First-principles data

| Crystal | Space group | Method | Remark | Result |
|---|---|---|---|---|
| La₃O₃Cl | R3̄ | r2SCAN shifted to the HSE06 gap | - | RI (long-wavelength limit) 2.70; electronic dielectric constant 7.30; optical constant n at 589 nm 2.10; optical anisotropy Δn in the long-wavelength limit 0.063; birefringence at 589 nm 0.575; photon energy at which the direct absorption coefficient reaches 1 μm⁻¹ 1.17 eV |
| Rb₂Tl₃PuO₆ | C2/m | r2SCAN shifted to the HSE06 gap | - | RI (long-wavelength limit) 2.24; electronic dielectric constant 5.03; optical constant n at 589 nm 2.42; optical anisotropy Δn in the long-wavelength limit 0.092; birefringence at 589 nm 0.111; photon energy at which the direct absorption coefficient reaches 1 μm⁻¹ 2.49 eV |
| NaRuCl5 | C2/c | r2SCAN+rVV10 shifted to the HSE06 gap | - | RI (long-wavelength limit) 2.33; electronic dielectric constant 5.41; optical constant n at 589 nm 2.62; optical anisotropy Δn in the long-wavelength limit 0.107; birefringence at 589 nm 0.652; photon energy at which the direct absorption coefficient reaches 1 μm⁻¹ 1.62 eV |
| Rb4I3Cl | Cmmm | r2SCAN+rVV10 shifted to the HSE06 gap | - | RI (long-wavelength limit) 1.67; electronic dielectric constant 2.78; optical constant n at 589 nm 1.70; optical anisotropy Δn in the long-wavelength limit 0.003; birefringence at 589 nm 0.004; V_d 30 |
| chromium tantalate | P2₁/c | r2SCAN+U shifted to the HSE06 gap | - | RI (long-wavelength limit) 2.22; electronic dielectric constant 4.91; optical constant n at 589 nm 2.28; optical anisotropy Δn in the long-wavelength limit 0.147; birefringence at 589 nm 0.157; V_d 25 |
| Rb₂NaYbF₆ | R3̄ | r2SCAN shifted to the HSE06 gap | - | RI (long-wavelength limit) 1.38; electronic dielectric constant 1.90; optical constant n at 589 nm 1.38; optical anisotropy Δn in the long-wavelength limit 0.001; birefringence at 589 nm 0.001; V_d 170 |
| C₁₁H₁₁IN₂O₂ | P1̄ | r2SCAN+rVV10 shifted to the HSE06 gap | - | RI (long-wavelength limit) 1.94; electronic dielectric constant 3.76; optical constant n at 589 nm 2.12; optical anisotropy Δn in the long-wavelength limit 0.744; birefringence at 589 nm 1.091; photon energy at which the direct absorption coefficient reaches 1 μm⁻¹ 2.74 eV |
| Sr₂PtSbO₆ | C2/m | r2SCAN shifted to the HSE06 gap | - | RI (long-wavelength limit) 2.23; electronic dielectric constant 4.97; optical constant n at 589 nm 3.72; optical anisotropy Δn in the long-wavelength limit 0.503; birefringence at 589 nm 3.551; photon energy at which the direct absorption coefficient reaches 1 μm⁻¹ 1.96 eV |
| Mn₂VO₅ | C2/c | r2SCAN+U shifted to the HSE06 gap | - | RI (long-wavelength limit) 2.36; electronic dielectric constant 5.57; optical constant n at 589 nm 2.99; optical anisotropy Δn in the long-wavelength limit 0.252; birefringence at 589 nm 1.114; photon energy at which the direct absorption coefficient reaches 1 μm⁻¹ 1.96 eV |
| Cu₃TaTeS₃ | R3m | r2SCAN shifted to the HSE06 gap | - | RI (long-wavelength limit) 2.61; electronic dielectric constant 6.80; optical constant n at 589 nm 2.83; optical anisotropy Δn in the long-wavelength limit 0.084; birefringence at 589 nm 0.118; photon energy at which the direct absorption coefficient reaches 1 μm⁻¹ 3.07 eV |
| K3PmY2Se6 | C2/m | r2SCAN+rVV10 shifted to the HSE06 gap | - | RI (long-wavelength limit) 2.27; electronic dielectric constant 5.15; optical constant n at 589 nm 2.41; optical anisotropy Δn in the long-wavelength limit 0.122; birefringence at 589 nm 0.168; V_d 11 |
| Li₃GaGeO₅ | Pna2₁ | r2SCAN shifted to the HSE06 gap | - | RI (long-wavelength limit) 1.69; electronic dielectric constant 2.85; optical constant n at 589 nm 1.71; optical anisotropy Δn in the long-wavelength limit 0.010; birefringence at 589 nm 0.011; V_d 49 |
| AgH₃F₆ | P1̄ | r2SCAN+rVV10 shifted to the HSE06 gap | - | RI (long-wavelength limit) 1.78; electronic dielectric constant 3.16; optical constant n at 589 nm 1.97; optical anisotropy Δn in the long-wavelength limit 0.398; birefringence at 589 nm 0.646; photon energy at which the direct absorption coefficient reaches 1 μm⁻¹ 2.32 eV |
| La(SeO₄)F | C2/m | r2SCAN shifted to the HSE06 gap | - | RI (long-wavelength limit) 1.65; electronic dielectric constant 2.73; optical constant n at 589 nm 1.67; optical anisotropy Δn in the long-wavelength limit 0.043; birefringence at 589 nm 0.045; V_d 55 |
| nickel niobate | P1 | r2SCAN+U shifted to the HSE06 gap | - | RI (long-wavelength limit) 2.31; electronic dielectric constant 5.33; optical constant n at 589 nm 2.40; optical anisotropy Δn in the long-wavelength limit 0.271; birefringence at 589 nm 0.314; V_d 19 |
| CuFeAlO₄ | P2₁ | r2SCAN+U shifted to the HSE06 gap | - | RI (long-wavelength limit) 2.07; electronic dielectric constant 4.28; optical constant n at 589 nm 2.15; optical anisotropy Δn in the long-wavelength limit 0.099; birefringence at 589 nm 0.114; V_d 15 |
| Rb₂CuCdF₆ | P4/mmm | r2SCAN shifted to the HSE06 gap | - | RI (long-wavelength limit) 1.50; electronic dielectric constant 2.25; optical constant n at 589 nm 1.51; optical anisotropy Δn in the long-wavelength limit 0.038; birefringence at 589 nm 0.042; V_d 74 |
| Tb2O2(CO3) | Cmcm | r2SCAN shifted to the HSE06 gap | - | RI (long-wavelength limit) 1.84; electronic dielectric constant 3.39; optical constant n at 589 nm 1.86; optical anisotropy Δn in the long-wavelength limit 0.094; birefringence at 589 nm 0.099; V_d 54 |
| Er₃Au₃Sb₄ | I4̄3d | r2SCAN shifted to the HSE06 gap | 4f levels left out | RI (long-wavelength limit) 4.60; electronic dielectric constant 21.2; optical constant n at 589 nm 5.42; photon energy at which the direct absorption coefficient reaches 1 μm⁻¹ 1.28 eV; theoretical onset energy in excess of the band gap E_g 0.31 eV; photon energy at which the direct absorption coefficient reaches 10 μm⁻¹ 1.62 eV |
| AgBi₂SbS₅ | Cmc2₁ | r2SCAN shifted to the HSE06 gap + SOC | - | RI (long-wavelength limit) 3.60; electronic dielectric constant 12.9; optical constant n at 589 nm 4.23; optical anisotropy Δn in the long-wavelength limit 0.411; birefringence at 589 nm 0.623; photon energy at which the direct absorption coefficient reaches 1 μm⁻¹ 0.92 eV |
| C₆H₁₈N₈O₆S₂ | P1̄ | r2SCAN+rVV10 shifted to the HSE06 gap | - | RI (long-wavelength limit) 1.74; electronic dielectric constant 3.02; optical constant n at 589 nm 1.77; optical anisotropy Δn in the long-wavelength limit 0.311; birefringence at 589 nm 0.348; V_d 28 |
| Ca₂OTe | P4/nmm | r2SCAN shifted to the HSE06 gap | - | RI (long-wavelength limit) 2.25; electronic dielectric constant 5.06; optical constant n at 589 nm 2.37; optical anisotropy Δn in the long-wavelength limit 0.088; birefringence at 589 nm 0.125; V_d 13 |
| Li₅InO₄ | P2/m | r2SCAN shifted to the HSE06 gap | - | RI (long-wavelength limit) 1.76; electronic dielectric constant 3.09; optical constant n at 589 nm 1.78; optical anisotropy Δn in the long-wavelength limit 0.022; birefringence at 589 nm 0.024; V_d 42 |
| C₁₄H₁₂Br₂O₂ | C2/c | r2SCAN+rVV10 shifted to the HSE06 gap | - | RI (long-wavelength limit) 1.79; electronic dielectric constant 3.20; optical constant n at 589 nm 1.83; optical anisotropy Δn in the long-wavelength limit 0.276; birefringence at 589 nm 0.309; V_d 24 |
| AcCoPaO₅ | C2/c | r2SCAN+U shifted to the HSE06 gap | - | RI (long-wavelength limit) 1.97; electronic dielectric constant 3.88; optical constant n at 589 nm 2.01; optical anisotropy Δn in the long-wavelength limit 0.088; birefringence at 589 nm 0.094; V_d 35 |
| Ba₃Ce₂PuO₉ | P3̄m1 | r2SCAN shifted to the HSE06 gap | - | RI (long-wavelength limit) 2.02; electronic dielectric constant 4.08; optical constant n at 589 nm 2.07; optical anisotropy Δn in the long-wavelength limit 0.002; birefringence at 589 nm 0.002; V_d 23 |
| CsMg₄Sb₂As | P4/mmm | r2SCAN+rVV10 shifted to the HSE06 gap | - | RI (long-wavelength limit) 2.80; electronic dielectric constant 7.84; optical constant n at 589 nm 3.18; optical anisotropy Δn in the long-wavelength limit 0.017; birefringence at 589 nm 0.096; photon energy at which the direct absorption coefficient reaches 1 μm⁻¹ 1.54 eV |
| Fr₅O₆At | C2/m | r2SCAN+rVV10 shifted to the HSE06 gap | - | RI (long-wavelength limit) 1.92; electronic dielectric constant 3.67; optical constant n at 589 nm 1.99; optical anisotropy Δn in the long-wavelength limit 0.031; birefringence at 589 nm 0.039; photon energy at which the direct absorption coefficient reaches 1 μm⁻¹ 2.86 eV |
| Na₂Be₂F₇ | C2/m | r2SCAN shifted to the HSE06 gap | - | RI (long-wavelength limit) 1.39; electronic dielectric constant 1.92; optical constant n at 589 nm 1.43; optical anisotropy Δn in the long-wavelength limit 0.250; birefringence at 589 nm 0.323; V_d 10 |
| Rb₂PbTeS | P2₁/m | r2SCAN+rVV10 shifted to the HSE06 gap | - | RI (long-wavelength limit) 2.38; electronic dielectric constant 5.64; optical constant n at 589 nm 2.87; optical anisotropy Δn in the long-wavelength limit 0.392; birefringence at 589 nm 1.054; photon energy at which the direct absorption coefficient reaches 1 μm⁻¹ 1.96 eV |
| Cd₂P₃Cl | C2/c | r2SCAN shifted to the HSE06 gap | - | RI (long-wavelength limit) 2.73; electronic dielectric constant 7.44; optical constant n at 589 nm 3.02; optical anisotropy Δn in the long-wavelength limit 0.167; birefringence at 589 nm 0.266; photon energy at which the direct absorption coefficient reaches 1 μm⁻¹ 2.53 eV |
| Na₂PdIrF₈ | P1̄ | r2SCAN shifted to the HSE06 gap | - | RI (long-wavelength limit) 1.64; electronic dielectric constant 2.68; optical constant n at 589 nm 1.70; optical anisotropy Δn in the long-wavelength limit 0.179; birefringence at 589 nm 0.232; photon energy at which the direct absorption coefficient reaches 1 μm⁻¹ 2.32 eV |